Computed values

When La2NiMnO6 (lanthanum nickel manganese oxide) (space group #14) is calculated with r²SCAN+U, the nearest neighbours (Mn–O) is 1.91 Å, the nearest neighbours (Ni–O) is 2.03 Å and the nearest neighbours (La–O) is 2.42 Å.
When Ruddlesden-Popper SrSm2Al2O7 is calculated with r2SCAN, the rms displacement along one axis at 0 K (Sr) is 0.038 Å, the rms displacement along one axis at 0 K (Sm) is 0.030 Å, the rms displacement along one axis at 0 K (Al) is 0.042 Å and the rms displacement along one axis at 0 K (O) is 0.055 Å.
When MnZrS3 (manganese zirconium sulfide) (space group #11) is calculated with r2SCAN, the rms displacement along one axis at 298 K (Mn) is 0.099 Å, the rms displacement along one axis at 298 K (Zr) is 0.071 Å and the rms displacement along one axis at 298 K (S) is 0.082 Å.
When Ag2HgSiSe4 (space group #121) is calculated with HSE06 + SOC, the undoped Seebeck coefficient with scattering by density of states (600 K) is -749 μV/K and the undoped Seebeck coefficient with scattering by density of states (900 K) is -482 μV/K.